DFT results

According to r2SCAN meta-GGA, KNa2Bi3F12 in No. 143 has a density of 6.33 g/cm³, an energy above competing phases of 3 meV/atom and a cohesive energy of 3.90 eV/atom.
At the HSE06 hybrid DFT level, stannite-type Cu2HgSnTe4 shows a volume of 30.4 Å³/atom.
As measured, BaS (NaCl type, Fm-3m) has a formation enthalpy of -443.5 kJ/mol, or -2.298 eV/atom (298 K). At the r2SCAN meta-GGA level, BaS in No. 63 shows an energy of formation of -2.29 eV/atom.
At the r2SCAN+rVV10 level, K2MgGeSe4 in No. 121 shows a volume of 26.4 Å³/atom.
At the r2SCAN meta-GGA level, Ca2NbN3 in P-1 shows a density of 4.50 g/cm³, an energy above competing phases of 26 meV/atom and a cohesive energy of 5.54 eV/atom.
Experimentally, Cr5O12 (Pbcn) has a formation enthalpy of -2935.1 kJ/mol (298 K). At the r2SCAN+U level, Cr5O12 in No. 148 shows an energy of formation of -1.84 eV/atom.
At the r2SCAN+rVV10 level, PbSn2Br6 in No. 12 shows a lowest optical vibration at Γ of -14 cm⁻¹ and a highest vibration at Γ, with the longitudinal shift of 180 cm⁻¹.
At the r2SCAN meta-GGA level, LiLaSbH in No. 156 shows a density of 5.75 g/cm³ and a cohesive energy of 3.66 eV/atom.
At the r2SCAN+rVV10 level, Ho2CuSb4 in No. 49 shows a density of 8.55 g/cm³, an energy above competing phases of 17 meV/atom and a states at Fermi level of 0.36 per eV per atom.
According to GGA-PBEsol, UFe2SiC in No. 63 has a net moment of 0.15 μB/atom.
According to HSE06 hybrid DFT, double perovskite Ba2ZnWO6 has a net moment of 0.00 μB/atom.
As measured, LiBr (rock salt, Fm-3m) has a band gap of 7.6 eV (mostly low-temperature values). At the HSE06 hybrid DFT level, wurtzite LiBr in P63mc shows a computed least direct gap of 6.22 eV.
According to GGA-PBEsol, BaAl2Si2 in No. 139 (wavelength: 532, thickness: 10) has a chroma C* of 4, a share of sunlight that a flat surface absorbs of 43 %, a transmittance of daylight through a film 10 nm thick of 17 %, a width of the hyperbolic range of photon energy of 0.00 eV and a contrast of the reflectance between polarisations at 532 nm of 7 points.
At the r2SCAN meta-GGA level, Li2AuGa2 in No. 166 shows a volume of 14.8 Å³/atom.
At the r2SCAN+rVV10 level, TlInSe2 in P2/m shows an energy above competing phases of 40 meV/atom.
At the GGA-PBEsol level, Sr2RhHg in No. 225 (wavelength: 633, thickness: 10) shows a mean absorption of a small sphere in water from 400 to 700 nm of 31.4 μm² per μm³, a mean absorption of a small sphere in water from 700 to 1350 nm of 5.6 μm² per μm³ and a mean ε2 of the transitions between bands from 800 to 2500 nm of 20.0.